| crystal | case | theory | shortest bond from adsorbate Ru to surface Ru [Å] | shortest bond from adsorbate C to surface Ru [Å] | longest Ru-C bond length within the adsorbate [Å] | longest C-C bond length within the adsorbate [Å] |
|---|---|---|---|---|---|---|
| Ru(cyclo[CCHCHCHCHCH])(chd) adsorbed on Ru(0001) precovered with 1.3 C6H6 per nm² | 1.59 nm² cell, chd: 1,3-cyclohexadiene | rev-vdW-DF2 | 2.50 | 2.14 | 2.29 | 1.54 |